First-principles data

compound  symmetry  method  result
WMoCr4  F-43m  DFT (r2SCAN)  per-atom electron population of the occupied W(5d) states 4.9; tungsten 5d band centre (filled states only, Fermi level at zero) -2.67 eV; per-atom electron population of the occupied Mo(4d) states 5.2; molybdenum 4d band centre (filled states only, Fermi level at zero) -2.64 eV; per-atom electron population of the occupied Cr(3d) states 5.2; chromium 3d band centre (filled states only, Fermi level at zero) -2.27 eV
CoFe2(PO4)3  R-3c  r2SCAN+U  electron effective mass m* 16.00 mₑ